Mg on Ga's site with added H near the interface of Si3N4 on the polar faces of GaN, 3.2 Å inside GaN from interface 1, Si₃N₄/GaN on the (0001) Ga face | r²SCAN (remark: one site in one model; its depth differs with its charge; not checked against measurements) | E_bind(H) (relative to the isolated atom, ε_F at the VBM of GaN, positive if exothermic) 4.73 eV | E_b vs. free H atom (E_F = E_v + E_g/2 in GaN, > 0 if bound) 3.55 eV | H removal energy referenced to the free atom at E_F = E_v + E_g of GaN (positive if bound) 2.36 eV